r2SCAN meta-GGA predicts that an O atom (bonded to 4 In; 3.77 Å from the defect) at an O vacancy holding two H (charge 0; as two H on metals; the missing O was bonded to 2 In and 2 Zn; nearest metals Zn at 2.1 Å, In at 2.3 Å, In at 2.5 Å, In at 3.0 Å and Zn at 3.3 Å) in amorphous In-Zn mixed oxide with a molar In-to-Zn ratio of 2:1 (remark: such values missed their lab check; a learned potential made the glass; includes a lasting rearrangement of the glass) has a ¹⁷O quadrupole coupling C_Q (eQV_zz/h) of -1.93 MHz and a quadrupolar asymmetry of 0.62.
r2SCAN meta-GGA gives an O atom (bonded to 1 In, 2 Ga and 1 Zn; to 1 In and 2 Ga without the defect; 3.09 Å from the defect) at an O vacancy with one H 2.2 Å away (charge -1; as H on metal; the missing O was bonded to 3 Ga; the metals nearest to the vacant site are Ga at 1.6 Å, Ga at 1.6 Å, Ga at 2.5 Å, Ga at 3.2 Å and Ga at 3.3 Å) in amorphous In-Ga-Zn oxide (In:Ga:Zn = 1:3:2) (remark: such values missed their lab check; a learned potential made the glass; metals trap two of the electrons, and in HSE06 such forms are almost never as stable as charge +1) a ¹⁷O quadrupole coupling C_Q (eQV_zz/h) of 3.76 MHz and a quadrupolar asymmetry of 0.35.
LAK on r2SCAN geometries gives an O atom (bonded to 4 In; 3.69 Å from the defect) at an O vacancy holding one H (charge +1; as H on metal; the missing O was bonded to 2 In and 1 Ga; nearest metals Ga at 1.9 Å, In at 2.1 Å, In at 2.7 Å, In at 3.3 Å and In at 3.5 Å) in amorphous In-Ga mixed oxide with a molar In-to-Ga ratio of 2:1 (remark: such values missed their lab check; a learned potential made the glass; the sign means little, as η is near 1) a ¹⁷O quadrupole coupling C_Q (eQV_zz/h) of -1.76 MHz.
LAK on r2SCAN geometries predicts that an O atom (bonded to 2 In and 2 Zn; 3.81 Å from the defect) at interstitial H (charge +1; as a hydroxyl; nearest metals Zn at 2.4 Å, Zn at 2.5 Å, Zn at 2.5 Å, In at 2.6 Å and Zn at 2.6 Å) in amorphous In-Zn mixed oxide with a molar In-to-Zn ratio of 1:2 (remark: such values missed their lab check; a learned potential made the glass) has a ¹⁷O quadrupole coupling C_Q (eQV_zz/h) of 1.79 MHz.
r2SCAN meta-GGA predicts that an O atom (bonded to 1 Ga and 3 Zn; 3.86 Å from the defect) at an O vacancy holding two H (charge +2; as one H on metal and a hydroxyl; the missing O was bonded to 2 Ga and 1 Zn; nearest metals Ga at 1.8 Å, Zn at 2.2 Å, Ga at 2.9 Å, Zn at 3.1 Å and Ga at 3.2 Å) in amorphous Ga-Zn mixed oxide with a molar Ga-to-Zn ratio of 1:1 (remark: such values missed their lab check; a learned potential made the glass) has a ¹⁷O quadrupole coupling C_Q (eQV_zz/h) of -2.59 MHz and a quadrupolar asymmetry of 0.15.
r2SCAN meta-GGA predicts that an O atom (bonded to 3 In and 1 Ga; 3.41 Å from the defect) at an O vacancy (charge +2; the missing O was bonded to 1 In and 2 Ga; nearest metals In at 2.3 Å, Ga at 2.5 Å, Ga at 2.9 Å, Ga at 3.1 Å and Ga at 3.3 Å) in amorphous In-Ga mixed oxide with a molar In-to-Ga ratio of 1:5 (remark: such values missed their lab check; a learned potential made the glass; includes a lasting rearrangement of the glass) has a ¹⁷O quadrupole coupling C_Q (eQV_zz/h) of 1.74 MHz and a quadrupolar asymmetry of 0.72.
HSE06 on r2SCAN geometries gives an O atom (bonded to 2 In and 1 Zn; 3.62 Å from the defect) at interstitial H (charge -1; as H on metal; nearest metals In at 1.8 Å, In at 2.2 Å, Ga at 3.0 Å, Zn at 3.6 Å and In at 3.7 Å) in amorphous In-Ga-Zn oxide (In:Ga:Zn = 3:2:1) (remark: such values missed their lab check; a learned potential made the glass; usually not the lowest form at this charge; includes a lasting rearrangement of the glass) a ¹⁷O quadrupole coupling C_Q (eQV_zz/h) of 4.13 MHz.
HSE06 on r2SCAN geometries gives an O atom (bonded to 3 Ga; 3.15 Å from the defect) at interstitial H (charge +1; as a hydroxyl; nearest metals Ga at 2.5 Å, Ga at 2.5 Å, Ga at 2.7 Å, Ga at 2.9 Å and Ga at 3.1 Å) in amorphous Ga2O3 (remark: such values missed their lab check; a learned potential made the glass) a ¹⁷O quadrupole coupling C_Q (eQV_zz/h) of 5.68 MHz.
HSE06 on r2SCAN geometries predicts that an O atom (bonded to 3 Ga; 2.55 Å from the defect) at an O vacancy (charge 0; the missing O was bonded to 2 Ga and 1 Zn; nearest metals Ga at 1.6 Å, Zn at 1.8 Å, Ga at 2.3 Å, Ga at 2.5 Å and Zn at 3.4 Å) in amorphous Ga-Zn oxide (Ga:Zn = 2:1) (remark: such values missed their lab check; a learned potential made the glass) has a ¹⁷O quadrupole coupling C_Q (eQV_zz/h) of 5.86 MHz.
LAK on r2SCAN geometries gives an O atom (bonded to 4 In; 3.22 Å from the defect) at interstitial H (charge +1; as a hydroxyl; nearest metals Zn at 2.3 Å, In at 2.4 Å, In at 2.4 Å, In at 2.6 Å and In at 3.7 Å) in amorphous In-Zn mixed oxide with a molar In-to-Zn ratio of 5:1 (remark: such values missed their lab check; a learned potential made the glass) a ¹⁷O quadrupole coupling C_Q (eQV_zz/h) of 1.80 MHz.
r2SCAN meta-GGA gives an O atom (bonded to 1 In and 2 Ga; 3.53 Å from the defect) at an O vacancy holding one H (charge +1; as H on metal; the missing O was bonded to 1 In and 2 Ga; nearest metals Ga at 1.8 Å, Ga at 1.9 Å, In at 2.1 Å, Ga at 3.0 Å and Ga at 3.3 Å) in amorphous In-Ga oxide (In:Ga = 1:2) (remark: such values missed their lab check; a learned potential made the glass) a ¹⁷O quadrupole coupling C_Q (eQV_zz/h) of 5.30 MHz and a quadrupolar asymmetry of 0.13.
LAK on r2SCAN geometries gives an O atom (bonded to 2 In and 2 Zn; 2.50 Å from the defect) at an O vacancy holding two H (charge +2; as one H on metal and a hydroxyl; the missing O was bonded to 3 In and 1 Zn; nearest metals Zn at 1.7 Å, In at 2.0 Å, In at 2.6 Å, In at 3.0 Å and In at 3.6 Å) in amorphous In-Zn oxide (In:Zn = 1:3) (remark: such values missed their lab check; a learned potential made the glass) a ¹⁷O quadrupole coupling C_Q (eQV_zz/h) of -2.51 MHz.
r2SCAN meta-GGA gives an O atom (bonded to 4 Zn; 2.76 Å from the defect) at interstitial H (charge -1; as a hydroxyl; nearest metals Zn at 2.4 Å, Zn at 2.4 Å, In at 2.6 Å, Zn at 2.7 Å and In at 2.9 Å) in amorphous In-Zn mixed oxide with a molar In-to-Zn ratio of 1:5 (remark: such values missed their lab check; a learned potential made the glass; it may ionize in a larger cell; metals trap two of the electrons, and in HSE06 such forms are almost never as stable as charge +1) a ¹⁷O quadrupole coupling C_Q (eQV_zz/h) of 2.76 MHz and a quadrupolar asymmetry of 0.20.
LAK on r2SCAN geometries predicts that an O atom (bonded to 1 In and 2 Ga; 2.68 Å from the defect) at interstitial H (charge +1; as a hydroxyl; nearest metals Ga at 2.2 Å, Zn at 2.4 Å, Zn at 2.4 Å, Zn at 2.5 Å and In at 2.7 Å) in InGaZnO4 (amorphous, quench rate = 3 K/ps) (remark: such values missed their lab check; a learned potential made the glass) has a ¹⁷O quadrupole coupling C_Q (eQV_zz/h) of 5.38 MHz.
HSE06 on r2SCAN geometries gives an O atom (bonded to 4 In; 3.75 Å from the defect) at an O vacancy (charge 0; the missing O was bonded to 2 In and 2 Zn; nearest metals Zn at 1.7 Å, In at 1.8 Å, In at 2.1 Å, Zn at 2.3 Å and Zn at 3.0 Å) in amorphous In-Zn mixed oxide with a molar In-to-Zn ratio of 1:1 (remark: such values missed their lab check; a learned potential made the glass) a ¹⁷O quadrupole coupling C_Q (eQV_zz/h) of 2.08 MHz.
r2SCAN meta-GGA gives an O atom (bonded to 1 In and 3 Zn; 3.38 Å from the defect) at an O vacancy (charge +2; the missing O was bonded to 1 In, 1 Ga and 1 Zn; nearest metals Zn at 2.7 Å, Zn at 2.7 Å, Ga at 2.8 Å, In at 3.1 Å and Ga at 3.6 Å) in amorphous In-Ga-Zn-O (In:Ga:Zn = 2:1:2) (remark: such values missed their lab check; a learned potential made the glass; includes a lasting rearrangement of the glass) a ¹⁷O quadrupole coupling C_Q (eQV_zz/h) of -2.89 MHz and a quadrupolar asymmetry of 0.33.